Task: estimate the PET-MAD-S 1.6 (machine-learned potential) result for ordered In0.5Ga0.5Sb in Pmn21.
Answer: volume 31.9 Å^3/atom